| Compound | Space group | Method | Remark | Hole mass (harmonic mean over directions) [m_e] |
|---|---|---|---|---|
| Zn2PtO4 | Cmmm | r²SCAN | doubtful | 1.018 |